Computed values

Y2Mn5Co12 [R-3m]; r²SCAN; average QTAIM atomic volume of Y 14.6 Å3; average QTAIM atomic volume of Mn 11.8 Å3; average QTAIM atomic volume of Co 14.0 Å3